First-principles data

We ran DFT (r2SCAN) on Al$_4$PdTi$_3$ (#123) and found that its mean atomic volume is 15.6 Å^3/atom.